DFT results

- slab model of the tetragonal Hf0.5Zr0.5O2 (112) surface (P42/nmc, free-standing, 8 cation layers), indexed on a 3.6 × 3.6 × 5.2 Å cell, Hf and Zr in alternate planes, with 1 HCl taken up on each face per 37 Å² cell: one-shot HSE06 on r2SCAN+rVV10 orbitals and geometries (remark: not checked against measurements) parent-crystal ΔE vs. bulk monoclinic (P21/c) 125.9 meV per cation